When SiH2OH adsorbed on Si-terminated tetragonal MoSi2(112) is calculated with RPBE//rev-vdW-DF2 (remark: the same calculation in rev-vdW-DF2 missed its lab check), the formation energy E<sub>f</sub> with respect to gaseous H<sub>2</sub>O, SiH<sub>4</sub> and H<sub>2</sub> is -0.84 eV.
We ran r2SCAN+rVV10//rev-vdW-DF2 on SiClI<sub>2</sub> adsorbed on the Ni/Si termination of NiSi(111) (remark: the same calculation in rev-vdW-DF2 missed its lab check) and found that its E<sub>f</sub> (vs. HCl(g), SiH<sub>4</sub>(g), HI(g), H<sub>2</sub>(g)) is -3.85 eV.
When the CH<sub>3</sub>CH(C)NCHCNCCH/Ni(111) adsorption system is calculated with rev-vdW-DF2 (remark: this method missed its lab check), the formation energy E<sub>f</sub> with respect to gaseous CH<sub>4</sub>, NH<sub>3</sub> and H<sub>2</sub> is 9.36 eV.
When a single H2O inserted into amorphous In-Ga-Zn oxide (1:1:4 cation ratio) as an intact molecule or an OH pair (at a site beside a void where it rests at charge 0 as two hydroxyls, with O bonded to Zn at 2.06 Å, Zn at 2.07 Å, Zn at 2.14 Å, and O bonded to Ga at 2.02 Å, Zn at 2.03 Å, Zn at 2.24 Å, Fermi level at the conduction band minimum, against water vapour) is calculated with r²SCAN (remark: a learned potential made the glass; not checked against measurements, and a related check on crystals missed; without dispersion; one site in one model), the energy required to form the defect in charge state 0 is -1.19 eV.
We ran RPBE//rev-vdW-DF2 on C2 adsorbed on F-precovered Ru(0001) with 11.8 F atoms per nm² (1.02 nm² surface supercell) (remark: the same calculation in rev-vdW-DF2 missed its lab check on clean surfaces; the layer rearranges into a higher form than its reference, and a lower one may exist) and found that its formation energy relative to CH<sub>4</sub>(g) and H<sub>2</sub>(g) is 6.17 eV and its ΔΔE_ads vs. clean surface (positive = weaker binding) is 2.57 eV.
We ran r2SCAN+rVV10//rev-vdW-DF2 on O atom adsorbed on Rh(111) at a Cl precoverage of 4.0 nm⁻² (1.01 nm² surface supercell) (remark: the same calculation in rev-vdW-DF2 missed its lab check on clean surfaces; the slab's lower magnetic state isn't used) and found that its formation energy relative to H<sub>2</sub>O(g) and H<sub>2</sub>(g) is 0.56 eV and its ΔΔE_ads vs. clean surface (positive = weaker binding) is 0.39 eV.
We ran DD-PBE0 on O interstitial in amorphous In-Ga-Zn-O (In:Ga:Zn = 1:4:1) (at a site where it rests at charge 0 as a peroxide ion, with O bonded to In at 2.17 Å, In at 2.23 Å, and O bonded to Ga at 1.93 Å, Ga at 2.02 Å, Fermi level at the conduction band minimum, against ½O2) (remark: a learned potential made the glass; not checked against measurements, and a related check on crystals missed; one site in one model) and found that its energy required to form the defect in charge state 0 is 0.95 eV and its energy required to form the defect in charge state -2 is -2.26 eV.
We ran optB88-vdW//rev-vdW-DF2 on CH3NCH adsorbed on Mo(321) (remark: the same calculation in rev-vdW-DF2 missed its lab check) and found that its formation energy E<sub>f</sub> with respect to gaseous CH<sub>4</sub>, NH<sub>3</sub> and H<sub>2</sub> is 0.77 eV.